Computed values

The (101) surface of Co2Ni (space group I41/amd) (10.3 Å thick) was studied in r²SCAN+rVV10, where its work function equals 4.58 eV.
The (010) surface of NbFeP (space group Pnma) (5.3 Å thick) was studied in GGA-PBEsol, where its surface energy equals 3.19 J/m2.
A neutral V_Y center in YNi4In (space group F-43m) (24-atom host supercell) was studied in r²SCAN+rVV10, where its density of states within about 0.4 eV of the Fermi level equals 0.829 states/eV per atom.
Within GGA-PBEsol, the (100) surface of AuAg8 (space group I4/mmm) (12.9 Å thick) is found to have a work function of 4.30 eV.
Within HSE06, a Be_Si center in zinc silicate (space group I-42d) (1/6 substitution) is found to have a theoretical widest gap near the Fermi level of 2.728 eV, a theoretical gap between filled and empty levels of 1.250 eV, a net spin moment of the cell of 2 μB and a largest spin moment on one atom of 0.404 μB. Experimentally, undoped Zn2SiO4 (willemite, R-3) has a band gap of 5.4 eV.
Within LDA+U+SOC, PuI3 (space group Cmcm) (remark: doubtful: differences from other cells or methods may come from unequal k-meshes, smearings or other settings) is found to have a theoretical band gap of 1.25 eV.
Within r²SCAN, a Zn_Ag center in CrAg3Se4 (space group P-43m) (1/12 substitution) is found to have a substitution energy of -1.60 eV.
The (101) surface of Sr2SbBr (space group I41/amd) (17.5 Å thick) was studied in GGA-PBEsol, where its theoretical smallest direct gap equals 1.000 eV.
Within AM05, an Ag_Ni center (next to 2 In, 8 Ni and 2 Ta) in TaNi6In (space group P4/mmm) (1/24 substitution) is found to have a density of states within about 0.4 eV of the Fermi level of 0.438 states/eV per atom.
Within HSE06+D3(BJ), TaWS4 (space group R3m) is found to have a density of states within about 0.4 eV of the Fermi level of 0.288 states/eV per atom.
Sc2Cu2Sn (space group P4/mbm) was studied in PET-MAD-S 1.6 (machine-learned potential), where its lowest optical phonon at the zone centre (negative if imaginary) equals 86.97 cm⁻¹.
Within HSE06, cristobalite-like germanium diselenide (space group I-42d) is found to have a theoretical widest gap near the Fermi level of 2.314 eV and a theoretical gap between filled and empty levels of 2.314 eV. Experiment gives GeSe2 (amorphous, glass) an optical gap of 2.24 eV (approximate).
Within r²SCAN, an Ag_Pd center in SrPdSi (space group P213) (1/16 substitution) is found to have a substitution energy of 1.47 eV.
Within v2-sregTM, Sr2Rh3PdGe4 (space group P-4m2) is found to have a density of states within about 0.4 eV of the Fermi level of 0.620 states/eV per atom.
PtCu3 (space group Pm-3m) was studied in r²SCAN (remark: doubtful), where its mean Fermi velocity equals 5.614 10⁵ m/s.
Within r²SCAN, a Ti_Mn center in V3MnGa2C2 (space group P3m1) (1/4 substitution) is found to have a density of states within about 0.4 eV of the Fermi level of 0.529 states/eV per atom, a spin polarisation near the Fermi level of 1.43 % and a largest spin moment on one atom of 2.690 μB.
Within r²SCAN+rVV10, a neutral V_Se center (next to 1 Mo and 2 Re) in Mo3ReS4Se4 (space group Pmm2) (relative to the pure elements, supercell of 24 atoms) is found to have a formation energy of 1.82 eV.
Within HSE06, Mg6Ag5Sn (space group C2/m) is found to have a density of states within about 0.4 eV of the Fermi level of 0.241 states/eV per atom.
AgCuNiSn (space group P21/m) was studied in LDA (remark: doubtful: it includes the strain energy of another functional's geometry), where its formation energy equals 0.03 eV/atom.
Within GGA-PBEsol, Ni3CN (space group Cmcm) is found to have a density of states within about 0.4 eV of the Fermi level of 0.582 states/eV per atom.
Within r²SCAN, Hg substituting for Al in MgAl2O4 spinel (space group Fd-3m) (1 in 16) is found to have a net spin moment of the cell of 1 μB and a largest spin moment on one atom of 0.216 μB.
Within r²SCAN+D3(BJ)-ATM, the (010) surface of Ca2LaTaO6 (space group C2/m) (11.7 Å thick) is found to have a surface energy of 1.13 J/m2.
CaCoMnGe2 (space group I-4m2) was studied in PBEsol+DMFT, where its largest lasting moment of a d shell in the paramagnet equals 2.698 μB and its largest instantaneous moment of a d shell equals 3.083 μB.
Within SG4, a Nb_Hf center in HfTiInAl (space group P4mm) (1/8 substitution) is found to have a substitution energy of 0.17 eV.
Within r²SCAN+SOC, the (010) surface of LaAuZn2Si (space group Imm2) (12.7 Å thick) (remark: doubtful: it includes the strain energy of another functional's geometry) is found to have a surface energy of 1.20 J/m2.
Within HSE06, the (100) surface of V2In (space group I4/mmm) (7.9 Å thick) is found to have a work function of 3.44 eV.
Within GGA-PBEsol, a neutral S vacancy (site 1 of 3) in a sheet of Bi5SbS3Te6 (30-atom cell) (remark: doubtful) is found to have an electron affinity of 4.23 eV.
Within BEEF-vdW, a Nb_Ta center (site 3 of 3) in Ta5Mo3 (space group C2/m) (1/15 substitution) is found to have a density of states within about 0.4 eV of the Fermi level of 0.817 states/eV per atom.
Sc5Ir4In (space group P4/mmm) was studied in GGA-PBEsol, where its elastic constant C44 equals 68.90 GPa, its Poisson's ratio (Hill average) equals 0.266, its longitudinal speed of sound in a polycrystal equals 4.600 km/s, its transverse speed of sound in a polycrystal equals 2.596 km/s and its elastic Debye temperature equals 330.9 K.
Within PET-OMat-S (machine-learned potential), Ta2VFe (space group P4/mmm) is found to have a lowest optical phonon at the zone centre (negative if imaginary) of 97.27 cm⁻¹.
Within r²SCAN, vanadium on the Fe site in FePt3 (space group P4/mmm) (1/8 substitution) (remark: doubtful) is found to have a density of states within about 0.4 eV of the Fermi level of 0.737 states/eV per atom, a spin polarisation near the Fermi level of 1.35 %, a net spin moment of the cell of 5.478 μB and a largest spin moment on one atom of 3.627 μB.
The (100) surface of Cd2ZnSeTe2 (space group Cmc21) (6.6 Å film) was studied in Stillinger-Weber (force field), where its surface energy equals 0.63 J/m2.